Calculated properties

Compound & Symmetry & Case & lab value & Theory & Formation enthalpy [eV/atom] \\
\hline
hexagonal Hf$_2$RuAl$_3$ & P6$_3$/mmc & - & - & r2SCAN & -0.7 \\
Ti3Zn2O & P4132 & - & - & PBEsol & -1.1 \\
tetragonal Cd$_2$TeSe & P-4m2 & - & - & r²SCAN+rVV10 & -0.6 \\
cubic Ga$_3$AlP$_4$ & P-43m & - & - & HSE06 & -0.6 \\
trigonal Y$_2$ZrN$_3$ & P-3m1 & - & - & PBEsol & -1.9 \\
Co3Si & P63/mmc & no spin & - & r2SCAN & -0.1 \\
Ta5Mn3 & P4/mmm & - & - & r2SCAN & -0.1 \\
orthorhombic Sr$_2$PdO$_3$ & Immm & - & - & r²SCAN+rVV10 & -2.3 \\
monoclinic Rh$_2$In$_5$ & C2/m & - & - & r2SCAN & -0.4 \\
triclinic Ba$_4$Ge$_2$Te$_5$Se$_3$ & P1 & - & - & r2SCAN & -1.4 \\
monoclinic Zn(N$_3$)$_2$ & P2$_1$/c & - & Zn(N3)2 (phase not stated): formation enthalpy 52 kcal/mol (298.15 K) & r²SCAN+rVV10 & 0.4 \\
Ti2Co3Sn & P-3m1 & - & - & r2SCAN & -0.4 \\